Simulation summary

Q: What does r²SCAN+rVV10 give for AlCl₃(ads) on clean Pd(111) (coverage 0.95 per nm², intact)?
A: The shortest Cl-Pd bond length between adsorbate and surface is 2.62 angstrom, the shortest Al-Pd bond length between adsorbate and surface is 2.53 angstrom and the largest Al-Cl bond length change, adsorbed minus free molecule is 0.109 angstrom.